At the PBE0-D3(BJ)//ωB97X-D3(BJ) level, the gas-phase dissociation HfCl2(OMe) → HfCl2 + OCH3 (remark: not checked against measurements) shows a BDE at 0 K of 5.18 eV.

At the B2GP-PLYP-D3(BJ)//ωB97X-D3(BJ) level, the gas-phase dissociation CrH2 → CrH + H (remark: not checked against measurements) shows a BDE at 0 K of 1.94 eV.

According to B2GP-PLYP-D3(BJ)//ωB97X-D3(BJ), cleavage of the Si(NH₃)–Cl bond in gas-phase SiCl(NH₃) (remark: not checked against measurements) has a BDE at 0 K of 4.26 eV.

According to ωB97M-V//ωB97X-D3(BJ), the gas-phase dissociation Ru(dmbd)(CO)3 → Ru(CO)3 + dmbd (dmbd: 2,3-dimethylbutadiene) (remark: not checked against measurements) has a BDE at 0 K of 2.87 eV.

According to PBE0-D3(BJ)//ωB97X-D3(BJ), the gas-phase dissociation Mo(PMe3) → Mo + PMe3 (remark: not checked against measurements; a ground state's spin is unsure) has a BDE at 0 K of 0.50 eV.

According to r2SCAN-D4//ωB97X-D3(BJ), the gas-phase dissociation Hdmap → (CH3)2NCH2CHCH3 + OH (parent molecule: 1-dimethylamino-2-propanol) (remark: not checked against measurements) has a BDE at 0 K of 3.82 eV.

At the CCSD(T)//ωB97X-D3(BJ) level, Se(OH)₂ → Se(OH) + OH (gas phase) (remark: not checked against measurements) shows a BDE at 0 K of 2.90 eV.

According to r2SCAN-D4//ωB97X-D3(BJ), SiCl(NH₃) → SiCl + NH₃ (gas phase) (remark: not checked against measurements) has a BDE at 0 K of 0.96 eV.